Simulation summary

* Zr substituting for Ti at the (113) twin boundary in C54 TiSi2, substituting for Ti 3.5 Å from the boundary plane, one solute atom per 0.72 nm², with a the shortest axis and c the longest: r2SCAN (remark: not checked against measurements) segregation energy from a substitutional site in bulk TiSi2 (negative if bound) 0.02 eV
* S substituting for Ti at the coincidence interface of C54 TiSi2(001) with N-terminated wurtzite AlN(000-1), substituting for Ti 1.8 Å from the interface plane, one solute atom per 0.79 nm², matched at 4:9 surface cells, rotated by 0.1°, AlN strained by 2.5% and 1.9%, with a the shortest axis and c the longest: r2SCAN (remark: not checked against measurements; an idealized interface, with no sites tried inside the AlN; the solute relaxes over 1 Å off that site) segregation energy from a substitutional site in bulk TiSi2 (negative if bound) -2.04 eV